Simulation summary

We ran r2SCAN meta-GGA on Sc6Ni18Ge11 (space group Immm) and found that its enthalpy of formation is -0.58 eV atom⁻¹.
We ran r2SCAN+rVV10 on C14H8Cl5O3PS (space group P-1) and found that its mean atoms-in-molecules (AIM) basin volume for C is 9.9 Å³, its mean atoms-in-molecules (AIM) basin volume for H is 6.6 Å³, its mean atoms-in-molecules (AIM) basin volume for P is 4.7 Å³, its mean atoms-in-molecules (AIM) basin volume for O is 14.3 Å³, its mean atoms-in-molecules (AIM) basin volume for S is 34.9 Å³ and its mean atoms-in-molecules (AIM) basin volume for Cl is 29.9 Å³.
When LaScNi2Al4 (space group Amm2) is calculated with r2SCAN meta-GGA, the average interband contribution to Im(ε) in the 800–2500 nm range is 30.
When C24H26N2O2Si2 (space group P-1) is calculated with r2SCAN+rVV10, the effective electron mass at 4° to the a direction is 2.9 mₑ and the electron effective mass in a direction tilted 11 degrees from the perpendicular to the ab plane is 11 mₑ.
We ran r2SCAN meta-GGA on ThCo2SiC (space group Cmcm) and found that its Drude plasma frequency is 2.06 eV, its root-mean-square Fermi velocity is 1.99 ×10⁵ m/s, its ρ0 × λ is 25.6 ×10⁻¹⁶ Ω m², its lowest Drude plasma frequency is 1.87 eV, its highest plasma frequency ωp in any direction is 2.34 eV and its ρλ along the most favorable axis is 21.9 ×10⁻¹⁶ Ω m².
We ran r2SCAN+rVV10 on PtGeSe4 (space group C2/m) and found that its electron effective mass is 0.66 mₑ.
When NaLiSn2Br6 (space group R3) is calculated with r2SCAN+rVV10, the mean atoms-in-molecules (AIM) basin volume for Na is 9.1 Å³, the mean atoms-in-molecules (AIM) basin volume for Li is 4.0 Å³, the mean atoms-in-molecules (AIM) basin volume for Sn is 25.6 Å³ and the mean atoms-in-molecules (AIM) basin volume for Br is 39.6 Å³.
We ran r2SCAN meta-GGA on La5Si2Te (space group I4/mcm) and found that its mean atoms-in-molecules (AIM) basin volume for La is 28.2 Å³, its mean atoms-in-molecules (AIM) basin volume for Si is 29.9 Å³ and its mean atoms-in-molecules (AIM) basin volume for Te is 40.9 Å³.